Calculated properties

[HSE06+D3] InClBr2 (C2), sheet, 3 layers: calculated energy gap = 4.19 eV
[hybrid DFT (HSE06)] AuAg2In (100) (I-4m2), 6.3 Å film: calculated energy gap = 0.00 eV
[DFT (LDA)] Ga2SnI6 (R3): calculated energy gap = 1.80 eV
[hybrid DFT (HSE06)] ZrNb3CN3 (11-20) (P3m1), 6.1 Å film: calculated energy gap = 0.00 eV
[DFT (LDA)] Ni3Si4 (C2/m): calculated energy gap = 0.00 eV
[DFT (r2SCAN)] Ag3Zn4Al4 (P-1), (100) surface, 9.4 Å film: calculated energy gap = 0.00 eV
[DFT (r2SCAN)] MgTi2Mo (P4/mmm), (110) surface, 9.1 Å film: calculated energy gap = 0.00 eV
[HISS] In3Ga2P3Sb2 (010) (Cm), 4.2 Å film: calculated energy gap = 2.39 eV
[DFT (PBEsol)] Ir2SbAsS2 (P21): calculated energy gap = 1.11 eV
[DFT (r2SCAN)] Rb8Pt2AsP3 (Cm): calculated energy gap = 0.00 eV
[hybrid DFT (HSE06)] Zr2C (11-20) (R-3m), 6.6 Å film: calculated energy gap = 0.00 eV
[hybrid DFT (HSE06)] Sc4TiIr5 (110) (P4/mmm), 6.5 Å film: calculated energy gap = 0.00 eV
[hybrid DFT (HSE06)] Ca3Ir2Zn3 (Cmcm): calculated energy gap = 0.00 eV
[DFT (r2SCAN)] TiCo4Ge6, (100)-oriented film, about 9 Å thick (on the ordered crystal's own axes), with Pd for the outermost Co: calculated energy gap = 0.00 eV
[v2-sregTM] CaAgGa4 (C2/m): calculated energy gap = 0.00 eV
[sX-LDA] RbKPtTe2 (100) (Imm2), 8.0 Å film: calculated energy gap = 0.00 eV
[hybrid DFT (HSE06)] RuPb8 (P-62m): calculated energy gap = 0.00 eV
[HSE03] FePt5 (10-10) (P-62m), 8.2 Å film: calculated energy gap = 0.00 eV
[DFT (PBEsol)] Sn3SiGe (Imm2): calculated energy gap = 0.00 eV
[hybrid DFT (HSE06)] Cs3Ag2Cl3I2 (I4/mmm): calculated energy gap = 2.25 eV
[DFT (PBEsol)] RuRhPt2Al4 (P4mm), (110) surface, 10.9 Å film: calculated energy gap = 0.00 eV
[HSE03] Sc4RhAu2Ag (11-20) (R-3m), 7.1 Å film: calculated energy gap = 0.00 eV
[DFT (r2SCAN)] Sc3Ga2N5 (010) (Immm), 8.9 Å film: calculated energy gap = 1.29 eV
[HSE12s] Zr2TaSe6 (R-3): calculated energy gap = 0.00 eV